Calculated properties

a single Al adatom on Al(111) with Ga in a quarter of its top layer | r²SCAN+rVV10 (remark: the added element's arrangement is assumed) | distance to the closest Al atom at the transition state for the easiest surface hop: 2.60 Å | saddle-point height over the outermost atom of the clean surface, lowest-energy hopping path: 1.93 Å | magnitude of the adatom's Hirshfeld spin moment at the transition state of the lowest-barrier hop: 0.00 μ_B